{"compound": "Ge(111) with a monolayer of H (one on each outermost Ge atom)", "system": "etch step (*Ge)SiHF2 + HF(g) → *GeH + SiHF3(g) (HF breaking the last Si-Ge back bond), 1.25 nm² supercell", "method": "HSE06-D3(BJ)//r²SCAN+rVV10", "remark": "not checked against measurements", "adsorption energy before reaction (negative if bound) [eV]": -0.23, "reaction energy (from the separated reactants to the separated products) [eV]": -1.05, "reaction energy (from the separated reactants to the adsorbed products, before desorption) [eV]": -1.25, "desorption energy of the gaseous product [eV]": 0.21}
{"compound": "clean Al0.25Ga0.75N(10-10)", "system": "reaction NH3(g) → NH2* + H* (dissociative adsorption; NH2 goes to the Ga atom and H to the N atom) at two bonded surface atoms (bare Ga and bare N), 1.29 nm² cell", "method": "r²SCAN+rVV10", "remark": "not checked against measurements; one random arrangement of the alloy; the adsorbed state is at another site", "adsorption energy before reaction (negative if bound) [eV]": -2.02}
{"compound": "(2×1) Si0.5Ge0.5(100) with one hydrogen atom chemisorbed on each atom of the surface dimers", "system": "etch step (*Si)2(*SiH)Ge(OH) + H2O(g) → (*Si)2Ge(OH)2 + *SiH2 (H2O breaking the Ge-Si dimer bond), 1.22 nm² slab cell, reaction at the Ge with starting bonds of 1.81 Å to O and 2.40, 2.42 and 2.46 Å to Si, of which the 2.46 Å one is cleaved", "method": "RPBE//r²SCAN+rVV10", "remark": "not checked against measurements; one random arrangement of the alloy", "adsorption energy before reaction (negative if bound) [eV]": -0.06, "reaction energy (from the separated reactants to the product) [eV]": 0.28}
{"compound": "pseudomorphic Si0.25Ge0.75(001)-2×1 on the Si lattice (−3.0% strain), with co-adsorbed H on sites surrounding the reaction site", "system": "reaction SiHCl3(g) → SiHCl2* + Cl* (dissociative adsorption) at the two atoms of one dimer (bare Si and bare Si), surface cell area 2.36 nm²", "method": "rev-vdW-DF2//r²SCAN+rVV10", "remark": "not checked against measurements; one random arrangement of the alloy", "adsorption energy before reaction (negative if bound) [eV]": -0.39, "reaction energy (from the separated reactants to the product) [eV]": -2.17}